DFT results

Ge2 Pd2 Tb1 (I4/mmm, #139) / r2SCAN / density of states within about 0.2 eV of the Fermi energy 0.661 states/eV per atom / spin polarisation in the vicinity of the Fermi level -32.19 % / largest on-site spin moment 6.007 μ_B; vs expt.: ordered moment 8.4 μB (for Tb)
fluorite-type AuIn$_{2}$, Si on the Au site, 1-in-8 replacement / HISS / density of states within about 0.4 eV of the Fermi energy 0.298 states/eV per atom
Si7C3 (I-4m2), neutral C vacancy (site 2 of 2), 50-atom cell / HSE06 / density of states within about 0.4 eV of the Fermi energy 0.080 states/eV per atom
Ga2 Mg3 Pd3 (Cmcm, #63), (0 1 0) surface, 9.9 Å thin film / HSE12s (remark: doubtful: it includes the strain energy of another functional's geometry) / surface energy σ 0.9 J/m^2
Ir1 La1 Sn3 (I4mm, #107), (1 0 0) surface, 9.5 Å thin film / optPBE-vdW / work function Φ 4.2 eV
Ga1 In1 O6 W1 (P-42$_{1}$m, #113), (1 0 0) surface, 9.4 Å thin film / HSE06 / computed E$_{gap}$ 3.2 eV
Se10 Ta4 W1, Bi on the Ta site (site 4 of 4) in a sheet, 1-in-8 replacement / rMS-RPBEl / density of states within about 0.4 eV of the Fermi energy 0.435 states/eV per atom
Mg1 O8 Sn2 Zn3 (C2/m, #12), N on the O site (next to 1 Mg, 2 Sn and 1 Zn), 1-in-16 replacement / BEEF-vdW / total spin moment per cell 0.999 μ_B / largest on-site spin moment 0.529 μ_B
Al4 Au3 Ca2 Mg1 (C222, #21), In on the Al site (site 1 of 3), 1-in-12 replacement / r2SCAN / density of states within about 0.4 eV of the Fermi energy 0.465 states/eV per atom
Ca4 Sr3 Zn1 (P4/mmm, #123), neutral Ca-on-Sr antisite (site 1 of 2), 32 atoms per supercell / BEEF-vdW / density of states within about 0.4 eV of the Fermi energy 1.203 states/eV per atom
KRb2Sn2Cl8 (P-1) / r2SCAN / formation energy per atom -1.6 eV/atom
CmAs (Fm-3m, #225) / PBEsol / a-axis lattice constant 5.819 Å / D$_{calc}$ 10.85 g/cm³ / mean nearest-neighbour distance 2.910 Å / separation of the closest pair of atoms 2.910 Å
Hf8Zr2C7N (Pm), middle pair / PBEsol / density of states within about 0.4 eV of the Fermi energy 0.299 states/eV per atom
Al6 Cu2 Ru1 (P-3m1, #164), (10-11) surface, 9.9 Å thin film / r2SCAN / work function Φ 4.1 eV
Nd1 Se2 Tl1 (R-3m, #166), (11-20) surface, 4.2 Å thin film / MS0 (remark: not the ground state) / magnetic moment per atom 0.8 μB per atom
TiSiGe (Fdd2) / PBEsol / formation energy per atom -0.6 eV/atom
Al1 As3 Ga4 P2 (Imm2, #44), neutral As-on-Al antisite, 50 atoms per supercell / vdW-DF3-opt2 / computed largest E$_{g}$ near the Fermi energy 0.455 eV / computed energy gap between occupied and unoccupied states 0.455 eV
Ag1 Ga6 Sn1 (P4/mmm, #123), neutral Sn vacancy, 32-atom cell, chemical potentials of the pure elements / vdW-DF2 (remark: doubtful: it includes the strain energy of another functional's geometry) / E$_{form}$ -1.1 eV
Ag5 Ca6 Ir1 (C2/m, #12), Pd on the Ag site (next to 8 Ca), 1-in-15 replacement / SevenNet-l3i5 (machine-learned potential) / energy of substitution -0.6 eV
Cl4 F2 Rb2 V1 (C2/m, #12) / r2SCAN+D3(BJ)-ATM / largest on-site spin moment 0.799 μ_B
Al1 Co1 Ti1 (Cmcm, #63) / MS-PBEl / density of states within about 0.2 eV of the Fermi energy 0.613 states/eV per atom
Al1 B4 P3 Sb2 (R3m, #160) / HSE06 / lowest photon energy hν with α ≥ 10 μm⁻¹ 3.220 eV / R(589 nm) 28.70 % / n at 589 nm 3.307 / optical constant k at λ = 589 nm 0.004 / n at 193 nm 2.241 / optical constant k at λ = 193 nm 3.451
Ga1 O5 Sr1 W1 (C2/c, #15), (0 1 0) surface, 9.1 Å thin film / PBEsol / surface energy σ 0.6 J/m^2
Co1 P1 Te1 (Pca2$_{1}$, #29), (0 1 0) surface, 11.6 Å thin film / LAK / E$_{vac}$ − E$_{VBM}$ 5.1 eV
Mg2Si (Fm-3m), Sb substituting for Si, 1 in 16 / SevenNet-0 (machine-learned potential) / energy of substitution -0.5 eV
Mo8 Nb1 Si6 V1 (C2, #5), neutral Nb-on-Mo antisite, 32-atom cell, chemical potentials of the pure elements / r2SCAN+SOC (remark: doubtful: it includes the strain energy of another functional's geometry) / E$_{form}$ -0.5 eV
Ge1 La6 S2 Te3 (C2/m, #12) / r2SCAN / separation of the closest pair of atoms 2.992 Å
chalcopyrite silver thiogallate, (1 1 0) surface, 16.0 Å thin film / HSE06@PBE / E$_{vac}$ − E$_{VBM}$ 6.7 eV
Al8 Ir2 Ti1 (Immm, #71), Ag on the Ir site, 1-in-6 replacement / r2SCAN / energy of substitution 2.7 eV
Ga2 Ni5 Sb1 (I4/mmm, #139), (1 0 0) surface, 7.5 Å thin film / r2SCAN / surface energy σ 1.5 J/m^2
W2TiMoS8 (Pmm2) / r2SCAN+SOC / density of states within about 0.4 eV of the Fermi energy 0.249 states/eV per atom
Cd1 K4 Mg1 Sn2 (P-6m2, #187), Ba on the K site (next to 4 K, 3 Mg and 4 Sn), 1-in-16 replacement / PBEsol (remark: doubtful) / energy of substitution -0.6 eV